Simulation summary

Within RPBE//r2SCAN+rVV10, the removal of one surface atom as GaCl3(g) on rearranged bare β-Ga<sub>2</sub>O<sub>3</sub>(010) after HCl adsorption to a coverage of 15.3 nm⁻² (lateral cell area of 1.37 nm²) (remark: not checked against measurements; a rebuilt layer, which a real surface needn't reach; an upper bound) is found to have an energy required for removal at the least strongly held site found, any ligands being taken from the surface of 0.25 eV.
Ta(CH<sub>3</sub>O)<sub>3</sub>(NH<sub>3</sub>)* decomposition to Ta(CH<sub>3</sub>O)<sub>2</sub>(NH<sub>3</sub>)* and CH<sub>3</sub>O* over the N-terminated (10-11) facet of epsilon-TaN was studied in harmonic transition-state theory on RPBE//rev-vdW-DF2, where its log10(k<sub>f</sub>/s⁻¹) at 200 °C equals 13.0, its log10(k<sub>f</sub>/s⁻¹) at 300 °C equals 13.1, its log10(k<sub>f</sub>/s⁻¹) at 400 °C equals 13.1 and its log10 of the reverse rate coefficient in s⁻¹ per surface site at 300 °C, for unit coverages of the reacting species equals 3.5.
CH<sub>2</sub>NH<sub>2</sub>* → CHNH<sub>2</sub>* + H* on Ru(10-11) was studied in optB88-vdW//rev-vdW-DF2 (remark: not checked against measurements), where its reaction energy with each species adsorbed separately equals -0.30 eV.
Within HSE06 ΔSCF on r2SCAN+rVV10 geometries, a Hf atom (in C7H12HfNS; bonded to N, 5 C and S, and to O of the surface) of the adsorbed product of the step O-Hf(C5H5)(NMe2)2* + H2S → O-Hf(C5H5)(NMe2)(SH)* + HNMe2 (earlier: HfCp(NMe2)3 binds at O-H and loses NMe2 as HNMe2) on α-cristobalite SiO2(101) with 4.9 single silanols per nm² (coverage 0.61 per nm²) (remark: its lab check passed, but had no case like this; its calibration, in a metal, may not carry over; the product may have lower forms; less sure for a transition metal in a compound) is found to have an E<sub>B</sub>(Hf 4f7/2) (adsorbate-free surface E<sub>vac</sub> = 0, calibrated to one experimental line) of 21.62 eV.
Within r2SCAN+rVV10, the etch step (*Si)2(*SiCl)SiCl + HCl(g) → (*Si)2SiCl2 + *SiHCl (HCl breaking the Si-Si dimer bond; biaxially strained by -2%) on dimerized Si(100)-(2×1) with one terminal Si-Cl bond per dimer atom (periodic slab with a lateral area of 1.14 nm²) is found to have a Δμ<sub>z</sub> per cell (TS − initial surface, z pointing out of the surface) of -0.14 e Å, a Hirshfeld charge at the saddle point on the Cl atom taking part in the reaction of -0.20 e, a Hirshfeld charge at the saddle point on the H atom taking part in the reaction of -0.04 e and an outward dipole moment of the cell with the products adsorbed, relative to the unreacted surface of 0.01 e Å.
Mo migration by the vacancy mechanism in NiAl (space group Pm-3m) (on Ni's site, paired with a vacancy of Ni) was studied in PBEsol on r2SCAN geometries (remark: not checked against measurements; an upper bound; activation energies built on it missed their lab check), where its barrier to long-range 3D migration equals 2.67 eV and its energy of the highest solute–vacancy exchange transition state above the lowest-energy solute–vacancy pair equals 2.53 eV.
Within HSE06 on r2SCAN+rVV10 geometries, wurtzite AlN alloyed with Mg and Ta at 16.7% and 8.33% of the cation sites, respectively ((0001) epitaxial film, +1% biaxial strain, alloy modeled by one Al<sub>36</sub>Mg<sub>8</sub>Ta<sub>4</sub>N<sub>48</sub> SQS, polarization reversal of 48 formula units along the lowest path found without constraints) is found to have a calculated E<sub>g</sub> (at the transition state) of 3.06 eV.
the gas-phase dissociative ionization e⁻ + ZnMe(SMe) → Zn(SMe) + CH3⁺ + 2 e⁻ was studied in CCSD(T)//ωB97X-D3(BJ) (remark: not checked against measurements), where its thermodynamic threshold (T = 0 K) equals 13.00 eV.
Within rev-vdW-DF2, the dissociation step *CH<sub>3</sub>CH(C)NCHCNCCH → *CH<sub>3</sub>CH(C)NCHCNC + *CH on the (111) facet of Ni (remark: this method missed its lab check; the saddle has no imaginary mode on a rigid slab; the surface itself rearranges) is found to have a barrier height from the adsorbed reactant to the transition state of 0.86 eV.
Within PBEsol, the band of the scissor of NH2 bonded to two Si (one mode per cell) at the reacting site before the step N-MoCl4* + NH3 → N-MoCl3(NH2)* + HCl (earlier: MoCl5 binds at N-H and loses Cl as HCl; one surface proton had also moved) on β-Si<sub>3</sub>N<sub>4</sub>(0001) with 6.0 NH<sub>2</sub>/nm² and 6.0 NH/nm² (lateral cell size 1.5 nm²) (remark: not checked against measurements) is found to have an integrated IR absorption intensity per cell, polarised along the surface normal of 15 km/mol.
V_N near the Si<sub>3</sub>N<sub>4</sub>/Si(001) interface (2.4 Å into a-Si<sub>3</sub>N<sub>4</sub> from interface 1, 3 Si neighbors, E<sub>F</sub> = E<sub>VBM</sub>(Si), N<sub>2</sub> molecule reference) was studied in r2SCAN (remark: one site in one model; not checked against measurements), where its E<sub>form</sub>(q = 0) equals 4.48 eV and its E<sub>form</sub>(q = -1) equals 4.35 eV.
Within transition-state theory on r2SCAN+rVV10, the reaction [C4H9S]* + Ru(tmm)(CO)3 → [C4H9S]Ru(tmm)(CO)2* + CO (Ru(tmm)(CO)3 = tricarbonyl(trimethylenemethane)ruthenium) at a full inhibitor layer of butanethiol (bound by BuSH → C4H9S* + ½ H2; 6.1 per nm²), less one molecule per cell, on bare copper(111) (supercell area 1.48 nm², p<sub>gas</sub> = 10 Pa) (remark: not checked against measurements; with estimated vibrations) is found to have an Arrhenius activation energy for desorption of the gaseous product at 250 °C of 0.61 eV, a log10 of the prefactor of desorption of the gaseous product in s⁻¹ at 250 °C of 14.0 and a log10(k<sub>des</sub>/s⁻¹) of the gaseous product at 250 °C of 8.2.
TiO<sub>2</sub> in the rutile structure with Sn occupying 5 of the Ti sites in 8 formula units (a single stress-free quasirandom cell of Imm2 symmetry, ideal rutile axes ordered so that a ≤ b) was studied in LDA (remark: not checked against measurements), where its unit cell parameter a equals 4.667 Å, its b equals 4.667 Å, its c-axis length equals 3.093 Å, its volume per f.u. equals 33.68 Å3 and its maximum lattice angle deviation from 90° equals 0.1 degrees.
the gas-phase dissociation SiFBrI → SiFBr + I was studied in CCSD(T)//ωB97X-D3(BJ) (remark: not checked against measurements), where its BDE(0 K) equals 1.23 eV.
a gas-phase ligand-exchange intermediate (reactants IrF<sub>6</sub> + BCl<sub>3</sub>, products IrClF<sub>5</sub> + BCl<sub>2</sub>F) (quartet, whose only reacting bonds are the old Ir-F and the new B-F) was studied in ωB97X-D3(BJ), where its r_Ir–F (bond cleaved in the reaction) equals 2.04 Å, its Ir–F Mayer BO (bond cleaved in the reaction) equals 0.39, its r_B–Cl (bond cleaved in the reaction) equals 3.74 Å, its B–Cl Mayer BO (bond cleaved in the reaction) equals 0.00, its r_Ir–Cl (bond formed during the reaction) equals 4.45 Å and its Ir-Cl Mayer bond order (bond formed by the reaction) equals 0.00.
the reaction Ir(EtCp)* + O* → Ir* + cyclo[C(CH2CH3)(O)CHCHCHCH]* on Ir(111) was studied in harmonic transition-state theory on r2SCAN+rVV10//rev-vdW-DF2 (remark: the same calculation in rev-vdW-DF2 missed its lab check on barriers; the saddle is only one stage's, and another may be higher; the barrier may be too low, as DFT didn't follow the whole path; DFT didn't follow the whole path), where its log10 k<sub>fwd</sub> (s⁻¹ per site, unit coverages) at 200 °C equals -14.9, its log10 k<sub>fwd</sub> (s⁻¹ per site, unit coverages) at 300 °C equals -10.4, its log10 k<sub>fwd</sub> (s⁻¹ per site, unit coverages) at 400 °C equals -7.2 and its log10 of the reverse rate coefficient in s⁻¹ per surface site at 300 °C, for unit coverages of the reacting species equals 1.9.
the aqueous cleavage of the Si-As bond of Si(OH)3-AsH2 (a cluster model of arsenic-doped silicon) by F⁻ (3 added explicit waters, c(etchant) = 1 mol/L, along the associative path) was studied in LC-ωPBE-D3(BJ)/SMD//B3LYP-D4 (remark: this method missed its lab check), where its Gibbs free energy barrier at 25 °C (largest rise from the reactants or any preceding minimum) equals 48.2 kJ mol⁻¹ and its log10 of the Eyring rate constant per bond (s⁻¹) at 25 °C and 1 M etchant equals 4.3.
Within optB88-vdW//rev-vdW-DF2, the reaction AlH(CH<sub>3</sub>)<sub>2</sub>Cl(a) → Al(CH<sub>3</sub>)<sub>2</sub>Cl(a) + H(a) on Al-terminated γ-TiAl(110) (remark: this method puts whole depositions too far uphill; a bond is so stretched that an adsorbate may be little more than its pieces) is found to have a reaction energy with each species adsorbed separately of -0.50 eV.
Within TASK on r2SCAN geometries, Ga-site-doped InGaZnO<sub>4</sub> (R3m, Ti/(Ti + Ga) = 4 at.%, N_Ti = 4.9×10²⁰ cm⁻³) (Ga/Zn layer-ordered crystal, periodic neutral dopants, pristine r2SCAN cell, no SOC) (remark: not checked against measurements) is found to have a free electrons per dopant of 1.
Within ωB97M-V//ωB97X-D3(BJ), the gas-phase dissociation MoO2(NEt2)⁻ → MoO2 + NEt2⁻ (remark: not checked against measurements) is found to have an energy change on dissociation at 0 K of 4.79 eV.
a shorted capacitor of tetragonal (P4mm) PbTiO3 (001) between VN(001) electrodes (17 cation planes thick, ending in TiO2, rock-salt VN strained to fit the film, abrupt single-domain model) was studied in LDA on r2SCAN+rVV10 geometries (remark: the same calculation in r2SCAN+rVV10 missed its lab check; the electrode is strained by up to 5.3%; sensitive to the k-mesh; carriers spilled into the film in r2SCAN+rVV10, so barriers and fields reflect a pinned band edge, not the interface; includes any change in the interface's bonding), where its Φ<sub>n</sub>(P away from electrode) − Φ<sub>n</sub>(P toward electrode) equals 0.50 eV.
Within RPBE//rev-vdW-DF2, the reaction MoHCp(CO)* → MoH(Cp)* + CO* on Mo(110) (remark: only an estimate, as no saddle converged; further bonds break past the saddle; the top lies below the separated reactants or products) is found to have a barrier height from the adsorbed reactant to the transition state of 0.85 eV.
an O vacancy in a stack of amorphous Al2O3 between TiN(001) electrodes with 5.2 more O per nm² (9.3 Å from the electrode's outer plane at interface 2, in the amorphous Al2O3, at a site bonded to 4 Al, 8.6×10¹³ per cm²) was studied in HSE06 (remark: one site in one model), where its defect charge state q at the Fermi level of the electrode equals 2 e, its electron transfer to the electrode from the defect (QTAIM/Bader), number of electrons equals 0.72 and its shortest Al-Al distance across the vacancy equals 3.23 Å.
a regular C-C bond with added 2 H near the interface of SiO2 on the polar faces of 4H-SiC (model 4) (depth 1.1 Å in the 4H-SiC, SiO<sub>2</sub> on Si-face (0001), interface 1) was studied in HISS (remark: one site in one model; shallow levels aren't counted; the defect moves or rebonds away from this site), where its thermodynamically stable charge state with E<sub>F</sub> at the 4H-SiC valence band maximum equals 2 e and its lowest-formation-energy charge state at the 4H-SiC conduction band minimum equals 0.00 e.
Within HSE06-D3//r2SCAN+rVV10, adsorbed HF on clean NiO(100) (coverage 0.73 per nm², reacted: split into F (on Ni) and H (on O), 1 F-H bond opened) (remark: not checked against measurements; no Hubbard U; other products may be lower) is found to have an adsorption energy with surface reaction, referenced to the gas-phase molecule (exothermic negative) of -0.66 eV.
scission of surface-bound CCHCHCCHC into surface-bound CCHCHC and CHC on Rh(111) predosed with I to 3.0 atoms/nm² (simulation cell of 1.01 nm² in the surface plane) was studied in RPBE//rev-vdW-DF2, where its barrier height from the adsorbed reactant to the transition state equals 1.81 eV, its reverse barrier referenced to the products adsorbed separately equals 1.55 eV and its change in apparent activation energy relative to the clean surface, both measured from the gas phase equals 0.76 eV.
Within r2SCAN+rVV10, a polar orthorhombic ZrO<sub>2</sub>(001) thin film (space group Pca2_1) with silicon-terminated NiSi<sub>2</sub>(001) top and bottom electrodes shorted together (8 cation planes thick, fluorite-type NiSi2 strained to fit the film, abrupt single-domain model, polarization counted from cubic fluorite, planes counted from the interface that the polarization points away from) (remark: not checked against measurements; the electrode is strained by up to 5.8%; an electrode reconstructed) is found to have an average Bader charge of the cations in cation plane 1 of 2.58 e, an average Bader charge of the cations in cation plane 2 of 2.68 e, an average Bader charge of the cations in cation plane 3 of 2.68 e, an average Bader charge of the cations in cation plane 4 of 2.68 e, an average Bader charge of the cations in cation plane 5 of 2.68 e and an average Bader charge of the cations in cation plane 6 of 2.68 e.
Within RPBE on r2SCAN geometries, slip by 1/3[-12-10] on (10-10) in Os (space group P63/mmc) (under 3% tensile strain along the plane's normal, counting the work against that constant stress) (remark: not checked against measurements; the true top may lie between two points) is found to have an unstable SFE with both in-plane and out-of-plane relaxation of 956 mJ/m².
Within rev-vdW-DF2 with HSE06 band edges, a Sb<sub>Ta</sub> center in B-Ta<sub>2</sub>O<sub>5</sub> (Δμ<sub>i</sub> = 0 for all elements, relative to the elemental phases) (remark: not checked against measurements) is found to have an energy of defect formation with the Fermi level at the gap centre of 5.67 eV and a q minimizing the formation energy E<sub>f</sub>(q) at E<sub>F</sub> = E<sub>g</sub>/2 above the VBM of 0.00 e.
dissociation of adsorbed SiF<sub>2</sub>I into SiF<sub>2</sub>* and I* on Si-terminated CoSi<sub>2</sub>(111) was studied in r2SCAN+rVV10//rev-vdW-DF2 (remark: the same calculation in rev-vdW-DF2 missed its lab check; the top lies below the separated reactants or products), where its barrier height from the adsorbed reactant to the transition state equals -0.07 eV.
Within transition-state theory on rev-vdW-DF2//r2SCAN+rVV10 (no better than guessing on published processes), the initial uptake of tetrakis(dimethylamido)hafnium after the inhibitor 1,3-dimethylimidazol-2-ylidene (100 Pa; a layer with a one-molecule gap in each cell wherever it stays) on bare Ru(0001) vs. a-HfO<sub>2</sub> (6.7 OH/nm²) (P<sub>prec</sub> = 10 Pa) (remark: this method missed its lab check on sticking probabilities; first steps on ideal surfaces, not a film's selectivity; one patch of a glass that a learned potential made; this approach missed its lab check on selectivity; uptake on Ru(0001) is rough) is found to have a base-10 logarithm of the uptake rate on Ru(0001) relative to HfO<sub>2</sub> at 150 °C of -15.7, a base-10 logarithm of the uptake rate on Ru(0001) relative to HfO<sub>2</sub> at 250 °C of -14.7 and a base-10 logarithm of the uptake rate on Ru(0001) relative to HfO<sub>2</sub> at 350 °C of -13.8.
Within r2SCAN, a Zn atom (bonded to 4 O; 3.39 Å from the defect) at an O vacancy holding one H (charge +1; as H on metal; the missing O was bonded to 1 Ga and 2 Zn; nearest metals Ga at 1.6 Å, Zn at 2.0 Å, Zn at 2.1 Å, Zn at 3.4 Å and Ga at 3.6 Å) in low-density amorphous InGaZnO<sub>4</sub> (5.24 g/cm³) (remark: not checked against measurements; a learned potential made the glass; without the cell's charged background, about 0.2 eV higher per unit of positive charge; with the core hole its sign may differ) is found to have an initial-state Zn 1s binding energy relative to the average for zinc in the defect-free film of -0.10 eV and a Zn 1s binding energy shift in the initial-state approximation, relative to the same atom without the defect of 0.20 eV.